DFT results

We ran RPBE//r²SCAN+rVV10 on the reaction AsHC(CH3)3* → AsH2* + CH2C(CH3)2(g) (β-hydride elimination; the group's β H atom goes to the As atom that bore the alkyl) at the two atoms of one dimer (Ge-AsHC(CH3)3 and Ge-H) on otherwise H-covered Si(001)-2×1, with its top layer of Ge (2.36 nm² cell) (remark: not checked against measurements) and found that its E_rxn to fully separated products is 0.41 eV, its ΔE(ads. products), pre-desorption reaction energy is 0.50 eV and its desorption energy of the gas-phase product is -0.09 eV.
We ran r²SCAN+rVV10//rev-vdW-DF2 on the reaction Ru(dmbd)(CO)2* → Ru(CO)2* + dmbd* on Ru(10-15) (dmbd: 2,3-dimethylbutadiene) (remark: this method puts whole depositions too far uphill; a bond is so stretched that an adsorbate may be little more than its pieces) and found that its ΔE_r (each adsorbed species calculated separately) is -0.08 eV.
We ran rev-vdW-DF2 on SiH3SiH* → SiH3* + SiH* on Si-terminated IrSi(011) (lattice parameters b < a < c) (remark: not checked against measurements) and found that its ΔE_r (each adsorbed species calculated separately) is -0.91 eV.
When hydrogen transfer from adsorbed CH2NH to the N-terminated ε-TaN(10-11) surface to form adsorbed CH2N is calculated with optB88-vdW//rev-vdW-DF2 (remark: not checked against measurements), the ΔE_r (each adsorbed species calculated separately) is -0.36 eV.
When the reaction Hf(NMe2)4 → HfC8H24N4(H)* (in which the surface's O-H bond parts, with what it took from the surface in brackets; Hf(NMe2)4 = tetrakis(dimethylamido)hafnium) at a full inhibitor layer of 3-hexyne (bound by hexyne + H* → C6H11*; 2.5 per nm²) on amorphous HfO2 surface with an OH density of 6.7 nm⁻² (surface cell area 1.19 nm²) is calculated with ωB97M-V//r²SCAN+rVV10 (remark: not checked against measurements; a product has no bond to the surface, and might desorb; one patch of a glass that a learned potential made), the adsorbed-product state energy with respect to the isolated reactants is -0.48 eV.
When O–Si bond cleavage in adsorbed SiO, leaving O* and Si*, on IrAl(110) with mixed Al/Ir termination is calculated with rev-vdW-DF2 (remark: not checked against measurements; a pose that displaces a surface atom is lower), the ΔE_r (each adsorbed species calculated separately) is 0.20 eV.
When Al(CH3)(ads) → Al(ads) + CH3(ads) on NiAl(110) with mixed Al/Ni termination is calculated with RPBE//rev-vdW-DF2 (remark: this method puts whole depositions too far uphill), the ΔE_r (each adsorbed species calculated separately) is 1.63 eV.
When the elementary step SiH4(ads) + Br(ads) → SiH3(ads) + HBr(ads) on tetragonal WSi2(112) with Si termination is calculated with rev-vdW-DF2 (remark: not checked against measurements), the ΔE_r (each adsorbed species calculated separately) is 0.70 eV.
We ran r²SCAN on r²SCAN+rVV10 geometries on the reaction Si-O + H2 → Si-H + H-O of one molecule with one Si-O bond in organosilicate glass (SiCOH) with two methyl groups to three Si (modelled as Si27C18O45H54) (mean over 3 typical bonds) (remark: the same calculation in r2SCAN+rVV10 missed its lab check on reaction energies; the glass is a bond-switching model) and found that its reaction energy relative to the gas-phase molecule and the pristine glass (negative = exothermic) is 1.30 eV.
We ran rev-vdW-DF2 on the reaction Al(hfac)I2* → AlI2* + hfac* on Al-terminated θ-CuAl2(001) (hfac: hexafluoroacetylacetonate) (remark: this method puts whole depositions too far uphill; an adsorbate has partly split; the surface itself rearranges) and found that its ΔE_r (each adsorbed species calculated separately) is -0.16 eV.
We ran rev-vdW-DF2 on the reaction AlBr* → Al* + Br* on Al-terminated γ-TiAl(110) (remark: this method puts whole depositions too far uphill) and found that its ΔE_r (each adsorbed species calculated separately) is 0.79 eV.
We ran r²SCAN+rVV10//rev-vdW-DF2 on BH2Cl(ads) → BH2(ads) + Cl(ads) on the Mo(111) surface (remark: not checked against measurements) and found that its ΔE_r (each adsorbed species calculated separately) is -1.32 eV.
We ran rev-vdW-DF2 on the reaction NbH3Cp2* → NbH3(Cp)* + (Cp)* on Si-terminated NbSi2(10-12) (remark: this method puts whole depositions too far uphill; the surface itself rearranges) and found that its ΔE_r (each adsorbed species calculated separately) is -1.43 eV.
We ran optB88-vdW//rev-vdW-DF2 on the CH3NH2* fragmentation step giving CH3* + NH2* on an Ir(111) slab (remark: not checked against measurements) and found that its ΔE_r (each adsorbed species calculated separately) is 0.24 eV.
When the reaction HfCp(NMe2)3 → C11H22HfN3* + H* (by C-H scission; HfCp(NMe2)3 = (cyclopentadienyl)tris(dimethylamido)hafnium) at a full inhibitor layer of acetic acid (bound by AcOH → C2H3O2* + ½ H2; 6.7 per nm²) on bare copper(111) (surface cell area 1.48 nm²) is calculated with r²SCAN+rVV10 (remark: not checked against measurements; a product has no bond to the surface, and might desorb; the inhibitors move aside, over an unknown barrier), the adsorbed-product state energy with respect to the isolated reactants is 0.78 eV.
We ran r²SCAN+rVV10//rev-vdW-DF2 on the reaction SiBr2I* → SiBr2* + I* on Si-terminated C54-TiSi2(111) (remark: not checked against measurements) and found that its ΔE_r (each adsorbed species calculated separately) is -0.20 eV.
When the reaction C4H12NOSi* + H* → C4H13NOSi at a full inhibitor layer of bis(dimethylamino)dimethylsilane (bound by SiMe2(NMe2)2 + H* → SiC4H12N* + C2H7N; 2.1 per nm²) on amorphous SiO2 surface with an OH density of 4.1 nm⁻² (surface cell area 1.45 nm²) is calculated with optB88-vdW//r²SCAN+rVV10 (remark: r2SCAN+rVV10 missed its lab check on layers' densities and losses; one patch of a glass that a learned potential made; the adsorbed product is no minimum; the slab has a lower form), the heat of reaction at the DFT energy level (ΔE), to adsorbed products is 1.70 eV and the E_des of the gaseous product is 0.83 eV.
We ran RPBE//rev-vdW-DF2 on the reaction CoH(PF3)4* → CoH(PF3)3* + PF3* on Si-terminated CoSi2(111) (remark: this method puts whole depositions too far uphill) and found that its ΔE_r (each adsorbed species calculated separately) is -0.60 eV.
When AlH2(N(CH3)3)* → AlH(N(CH3)3)* + H* on Al-terminated Al3Ti(110) is calculated with r²SCAN+rVV10//rev-vdW-DF2 (remark: this method puts whole depositions too far uphill), the ΔE_r (each adsorbed species calculated separately) is 0.20 eV.
When the reaction aniline → C6H6N* + H* (by C-H scission) on bare tantalum(110) (surface cell area 1.23 nm²) is calculated with rev-vdW-DF2//r²SCAN+rVV10 (remark: not checked against measurements), the adsorbed-product state energy with respect to the isolated reactants (with annealing of the surface) is -3.76 eV.
When the reaction [C4H7O]* + HfCl4 → Cl* + [C4H7O]HfCl3* at a full inhibitor layer of butanal (bound by butanal → C4H7O* + ½ H2; 6.1 per nm²) on bare cobalt(0001) (surface cell area 1.47 nm²) is calculated with r²SCAN+rVV10 (remark: not checked against measurements), the adsorbed-product state energy with respect to the isolated reactants is 1.94 eV.
When the reaction H2* + F* → HF* + H* on Mo/Si-terminated tetragonal MoSi2(110) is calculated with rev-vdW-DF2 (remark: not checked against measurements), the ΔE_r (each adsorbed species calculated separately) is 1.07 eV.
When Al(C2H5)Cl(a) → AlCl(a) + C2H5(a), CoAl(110), Al/Co termination is calculated with rev-vdW-DF2 (remark: this method puts whole depositions too far uphill), the ΔE_r (each adsorbed species calculated separately) is -0.18 eV.
We ran r²SCAN+rVV10 on the reaction Si-O + HCl → Si-Cl + H-O of one molecule with one Si-O bond in amorphous Si2N2O (at one 1.63 Å bond picked for a low transition state, with the attacked Si bonded to 3 O and 1 N, and the leaving O to 2 Si at an angle of 122° to the bond) (remark: this method missed its lab check on reaction energies; a learned potential made the glass; the attacked bond doesn't fully break) and found that its reaction energy relative to the gas-phase molecule and the pristine glass (negative = exothermic) is 0.00 eV.
When the reaction COOH* → CO* + OH* on Mo/N-terminated β-Mo2N(001) is calculated with rev-vdW-DF2 (remark: not checked against measurements), the ΔE_r (each adsorbed species calculated separately) is -0.67 eV.
We ran rev-vdW-DF2 on the reaction SiBr2I* → SiBr2* + I* on Si-terminated Mo3Si(110) (remark: not checked against measurements) and found that its ΔE_r (each adsorbed species calculated separately) is 0.02 eV.
We ran optB88-vdW//r²SCAN+rVV10 on the reaction N-H* + Ru(EtCp)(dmpd) → N-Ru(EtCp)* + Hdmpd (Ru(EtCp)(dmpd) = (2,4-dimethylpentadienyl)(ethylcyclopentadienyl)ruthenium) at a full inhibitor layer of acetylacetone (enol) (bound by Hacac + NH2* → C5H7O2* + NH3; 3.4 per nm²), less one molecule per cell, on non-crystalline Si3N4 with 4.3 surface NH2 and 4.3 surface NH per square nanometer (surface cell area 1.16 nm²) (remark: not checked against measurements; its edge-sharing tetrahedra may be unusually reactive; one patch of a glass that a learned potential made; the separated products may be too high; the slab has a lower form) and found that its overall reaction energy, separated reactants to separated products is 1.50 eV.
We ran PBE0-D3(BJ) on r²SCAN+rVV10 geometries on the reaction P-O + NH3 → P-NH2 + H-O of one molecule with one P-O bond in phosphosilicate glass with one P to eight Si (modelled as Si32P4O74) (at one 1.56 Å bond picked as typical, with the attacked P bonded to 4 O, and the leaving O to 1 P and 1 Si at an angle of 143° to the bond) (remark: the same calculation in r2SCAN+rVV10 missed its lab check on reaction energies; the glass is a bond-switching model) and found that its reaction energy relative to the gas-phase molecule and the pristine glass (negative = exothermic) is 0.01 eV.
When the reaction O-H* + HfCl4 → O-HfCl3* + HCl on amorphous MoO3 with an OH density of 4.1 nm⁻², as a model of native Mo oxide (surface cell area 1.46 nm²) is calculated with rev-vdW-DF2//r²SCAN+rVV10 (remark: not checked against measurements; one patch of a glass that a learned potential made), the adsorbed-product state energy with respect to the isolated reactants is -0.61 eV, the overall reaction energy, separated reactants to separated products is -0.10 eV and the E_des of the gaseous product is 0.50 eV.
We ran rev-vdW-DF2 on the reaction Ni(iPr-dad)2* → Ni(iPr-dad)* + iPr-dad* on Ni/Si-terminated NiSi(111) (iPr-dad: 1,4-diisopropyl-1,4-diazabutadiene) (remark: this method puts whole depositions too far uphill; the surface itself rearranges) and found that its ΔE_r (each adsorbed species calculated separately) is -4.27 eV.
We ran r²SCAN on r²SCAN+rVV10 geometries on the reaction B-O + H2 → B-H + H-O of one molecule with one B-O bond in borophosphosilicate glass (Si28B6P4O75, B:P:Si = 3:2:14) (attack on B in one BO3 unit, breaking a representative 1.37 Å bond to the O that bridges 1 B and 1 Si at 138°) (remark: the same calculation in r2SCAN+rVV10 missed its lab check on reaction energies; the glass is a bond-switching model) and found that its reaction energy relative to the gas-phase molecule and the pristine glass (negative = exothermic) is 1.02 eV.
We ran RPBE//rev-vdW-DF2 on SiH3F_ads → SiH3_ads + F_ads on silicon-terminated NiSi2(111) (remark: not checked against measurements) and found that its ΔE_r (each adsorbed species calculated separately) is -0.74 eV.